Calculated properties

## Mg2PCl (space group R3m)
GGA-PBE results
lowest Γ-point phonon frequency excluding acoustic modes (imaginary reported as negative): 68.49 cm⁻¹